formula & space group & theory & lightness in the CIE L*a*b* color space & CIELAB red-green coordinate a* & color parameter b* & chroma in the CIE L*a*b* colour space \\
\hline
Y2GeP & Cmcm & r²SCAN & 67 & 0.00 & -7 & 7 \\